Computed values

KBa₂ReO₆ (Fm-3m) was studied in DFT (PBEsol) (remark: doubtful: the cell is unstable against strain in DFT), where its bulk modulus equals 87 GPa. Within r2SCAN meta-GGA, Au3Pd2 (Immm) is found to have a bulk modulus of 165 GPa. silver mercuric iodide (Ag₂HgI₄) (P-42m) was studied in PET-OMAD-S (machine-learned potential), where its bulk modulus equals 13 GPa. Within DFT (PBEsol), Mo₅W₄ (P-3m1) is found to have a bulk modulus of 302 GPa. Al₄Te₂SeS (R3m) was studied in PET-MAD-S 1.6+D3(BJ) (machine-learned potential), where its bulk modulus equals 24 GPa. Within r2SCAN meta-GGA, Sc₄ZnCd₃Sn₄ (Imm2) (remark: doubtful: it relaxed to a cell whose proportions differ from the given one's by over 8%) is found to have a bulk modulus of 66 GPa. Within DFT (PBEsol), ScHOSe (P2₁/m) is found to have a bulk modulus of 77 GPa. Within r2SCAN+D3(BJ), LiAsCO (Cmcm) is found to have a bulk modulus of 25 GPa. Within MACE-MPA-0+D3(BJ) (machine-learned potential), CsLiCdTe2 (I-4m2) is found to have a bulk modulus of 19 GPa. Within PET-OMat-S (machine-learned potential), Hf₃TaRh₄ (Cm) is found to have a bulk modulus of 187 GPa. Ag₂Te₂Se (C2/m) was studied in optB88-vdW, where its bulk modulus equals 51 GPa. Hf₂GaN (R-3m) was studied in PET-OMat-S (machine-learned potential), where its bulk modulus equals 151 GPa. Within MACE-MPA-0 (machine-learned potential), TiCoRuCu (F-43m) is found to have a bulk modulus of 178 GPa. NiZrO₃ (R-3) was studied in rigid-ion Morse (force field), where its bulk modulus equals 162 GPa. Within SevenNet-0 (machine-learned potential), KSrTi₂O₆ (P4/mmm) is found to have a bulk modulus of 160 GPa. Within MACE-MPA-0 (machine-learned potential), ZrAgAl (P-6m2) is found to have a bulk modulus of 93 GPa.